Simulation summary

Within DFT-r2SCAN, Hf2InGa (P4/mmm) is found to have a formation energy of -0.37 eV/atom.
Within r²SCAN+U+rVV10, Co2MnO6 (P-1) is found to have a Co–O nearest-neighbor distance of 1.86 Å and a Mn–O nearest-neighbor distance of 1.89 Å.
Within r²SCAN+rVV10, CaLa3As4 (Pm-3m) is found to have an average partial charge on calcium by Bader partitioning of 1.44 e, an average partial charge on lanthanum by Bader partitioning of 1.67 e and an average partial charge on arsenic by Bader partitioning of -1.61 e.
Within r²SCAN+rVV10, LaSbO3 (P21/m) is found to have a lanthanum 5d occupation number per atom of 1.1, an occupied La 5d band center relative to the valence band maximum of -3.84 eV, a lanthanum 4f occupation number per atom of 0.2, an occupied La 4f band center relative to the valence band maximum of -2.84 eV, an antimony 5s occupation number per atom of 1.3 and an occupied Sb 5s band center relative to the valence band maximum of -7.07 eV.
Sr3H5At (Cmcm) was studied in DFT-HSE06, where its theoretical smallest direct gap equals 3.66 eV, its theoretical band gap with SOC equals 3.19 eV and its theoretical lowest direct energy gap with spin–orbit effects equals 3.64 eV.
Within DFT-r2SCAN, LaNiZnSn2 (P4/nmm) is found to have an ε1 at 633 nm of 0.90 and an ε2 at 633 nm of 20.
Within DFT-r2SCAN, WRh4Zn3 (P4/mmm) is found to have a volume-specific absorption cross-section σ_abs/V of a small sphere in H₂O (400–700 nm) of 7.9 μm²/μm³ and a volume-specific absorption cross-section σ_abs/V of a small sphere in H₂O (700–1350 nm) of 3.8 μm²/μm³.
Within DFT-r2SCAN, Sr3MnN3 (P63/m) is found to have a μ_0M_s of 0.18 T and a spin polarisation P(EF) of 99 %.